Computed values

black P (Cmce), Bi substituting for P, 1 in 24 / r²SCAN+D3(BJ) / substitution energy 0.6 eV
monoclinic YNbO4 / DD-RSH-CAM / calculated widest gap near the Fermi level 6.503 eV / calculated gap between filled and empty levels 6.503 eV; vs experimental value: optical gap = 4.4 eV (luminescence excitation spectrum)
BaIn2Te4 (P4/nbm) / r²SCAN / volume 39 Å³ per atom
Ru4AuAl5 (P4/mmm) / rev-vdW-DF2 (remark: doubtful: it includes the strain energy of another functional's geometry) / formation energy -0.6 eV per atom
NaCaIrH6 (F-43m), neutral missing hydrogen atom (v_H), 72-atom simulation cell, with respect to the elemental phases / HSE06 (remark: doubtful: it includes the strain energy of another functional's geometry) / formation energy 1.7 eV
BaSrCuGe (R3m), (11-20) surface, 6.5 Å film / r²SCAN+rVV10 / work function 2.7 eV
rhombohedral KNbO3 (R3m), selenium substituting for niobium (Se_Nb), 1-in-9 replacement / PBEsol / net spin moment of the cell 1 μB / largest spin moment on one atom 0.137 μB
Pd2Mn2PtNi2 (Amm2) / MACE-MPA-0 (machine-learned potential) (remark: not the ground state) / shear modulus (Hill average) 55.58 GPa / Young's modulus (Hill average) 148.8 GPa / highest zone-centre vibration of the computed cell 249.9 cm⁻¹ / Poisson's ratio (Hill average) 0.338 / longitudinal speed of sound in a polycrystal 4.584 km/s / transverse speed of sound in a polycrystal 2.265 km/s